UTa4N5 (No. 194); r2SCAN meta-GGA; bulk modulus: 274 GPa
V4Mo2Ge3C3 (No. 187); r2SCAN meta-GGA; density: 7.41 g/cm³; energy above competing phases: 105 meV/atom; cohesive energy: 5.71 eV/atom; states at Fermi level: 0.55 per eV per atom
LuPt2B (P6222); DFT (PBE); density: 14.90 g/cm³; energy above competing phases: -78 meV/atom; cohesive energy: 6.36 eV/atom; states at Fermi level: 0.20 per eV per atom
FeAs4 (No. 12); r2SCAN meta-GGA; formation energy: -0.07 eV/atom
Au7B (R-3), no spin; r2SCAN meta-GGA; shear modulus: 17 GPa; Young's modulus: 48 GPa
VO2(M1) (No. 14); r2SCAN+U fit to orders, mean field; mean-field Curie temperature by the fit to orders: 109 K
LaLuO3 (No. 161); r2SCAN meta-GGA (remark: without LO-TO splitting); highest zone-center phonon: 634 cm-1
zincblende CoO; r2SCAN+U+rVV10; formation energy: -1.19 eV/atom [observed: CoO (Fm-3m): formation enthalpy = -237.9 kJ/mol]